Li replacing Co (next to 3 B) in Cr23C6-type Co23B6 (1 in 23) was studied in PET-OMat-S (machine-learned potential), where its substitution energy E_sub equals 0.61 eV.
Within r²SCAN+rVV10, vanadium replacing Al in chalcopyrite AgAlTe2 (1 in 8) is found to have a substitution energy E_sub of 0.82 eV.
Within SevenNet-l3i5 (machine-learned potential), Ga replacing Al (next to 3 Al, 3 Co, 3 Cu and 2 Ir) in monoclinic IrCo2Cu2Al5 (C2/m) (1 in 15) is found to have a substitution energy E_sub of 0.44 eV.
P replacing O (site 6 of 6) in monoclinic Ca2LaNbO6 (Pc) (1 in 24) was studied in r²SCAN+rVV10, where its substitution energy E_sub equals 6.92 eV.
Zn replacing Ag in tetragonal NaAgIn2Te4 (I-4) (1 in 4) was studied in r²SCAN+rVV10+SOC (remark: doubtful: it includes the strain energy of another functional's geometry), where its substitution energy E_sub equals 0.27 eV.
As replacing N in hexagonal ordered Sc1.5Al0.5N (P6_3/mmc) (1 in 16) was studied in GGA-PBEsol, where its substitution energy E_sub equals 4.25 eV.
Zn replacing Ni in cubic WNiAl2 (Fm-3m) (1 in 8) was studied in DFT-LDA (remark: doubtful: it includes the strain energy of another functional's geometry), where its substitution energy E_sub equals 0.94 eV.
Within MACE-MPA-0+D3(BJ) (machine-learned potential), As replacing N (site 8 of 8) in rhombohedral YScN2 (R3m) (1 in 24) is found to have a substitution energy E_sub of 3.26 eV.
Within HSE06 hybrid DFT, Ag replacing Mg in tetragonal MgY2Te4 (I4_1/amd) (1 in 4) (remark: doubtful: it includes the strain energy of another functional's geometry) is found to have a substitution energy E_sub of 2.50 eV.
S replacing As (site 1 of 4) in monoclinic Ga2AlBAs4 (Cm) (1 in 36) was studied in HSE06 hybrid DFT (remark: doubtful: it includes the strain energy of another functional's geometry), where its substitution energy E_sub equals 0.17 eV.
Cu substituting for Pt (4-fold site) in Y2Pt3ZnGa4 (C222) (1 in 9) was studied in optB88-vdW (remark: doubtful: it includes the strain energy of another functional's geometry), where its substitution energy E_sub equals 1.27 eV.
B replacing C in orthorhombic V4AlC2 (Cmcm) (1 in 12) was studied in HSE06 hybrid DFT, where its substitution energy E_sub equals 0.54 eV.
Within vdW-DF-cx, In replacing Sn in triclinic SnSiTe3 (P-1) (1 in 6) (remark: doubtful: it includes the strain energy of another functional's geometry) is found to have a substitution energy E_sub of 0.12 eV.
Within SevenNet-0 (machine-learned potential), Cl replacing F (site 3 of 3) in orthorhombic Mg2AgF5 (Cmcm) (1 in 30) is found to have a substitution energy E_sub of 2.11 eV.
Pb replacing In in a sheet of InSbSe3 (1 in 4) was studied in r2SCAN meta-GGA, where its substitution energy E_sub equals 0.78 eV.
Within SCAN, Li replacing Mg in cubic Rb2NaMgF6 (Fm-3m) (1 in 4) (remark: doubtful: it includes the strain energy of another functional's geometry) is found to have a substitution energy E_sub of 6.41 eV.
N substituting for O in YCu6O8 (Fm-3m) (1 in 32) was studied in r²SCAN+D3(BJ) (remark: doubtful: it includes the strain energy of another functional's geometry), where its substitution energy E_sub equals 3.52 eV.
Within GGA-PBEsol, Bi replacing Co in hexagonal RbCoCl3 (P6_3/mmc) (1 in 6) is found to have a substitution energy E_sub of -0.61 eV.
Within GGA-PBEsol, Se replacing Sb in orthorhombic ordered Ga0.5Al0.5Sb (C222) (1 in 16) is found to have a substitution energy E_sub of -0.49 eV.
Li replacing In in trigonal InSiTe3 (P-31m) (1 in 6) was studied in r²SCAN+D4 (remark: doubtful: it includes the strain energy of another functional's geometry), where its substitution energy E_sub equals 0.43 eV.
Sb replacing Te in triclinic ZnGaAlSe3Te (P1) (1 in 5) was studied in HSE06 hybrid DFT, where its substitution energy E_sub equals 1.54 eV.
Within HSE06+D3(BJ), Cl replacing Te (site 1 of 2) in triclinic ordered SnS1.5Te0.5 (P1) (1 in 4) is found to have a substitution energy E_sub of -1.21 eV.
Cu replacing Pd in L11 PdAg (R-3m) (1 in 16) was studied in HSE06 hybrid DFT, where its substitution energy E_sub equals 0.05 eV.
Cd replacing K in orthorhombic perovskite KNbO3 (1 in 6) was studied in MACE-MPA-0 (machine-learned potential), where its substitution energy E_sub equals 2.76 eV.